Simulation summary

Li6NiSc2O7 [P-1] | r²SCAN+rVV10 | net magnetization 0.00 Bohr magnetons per atom
MgVO2 [P4/mmm], (001) surface | r²SCAN+U (remark: may be polar) | surface energy σ 1.34 J m-2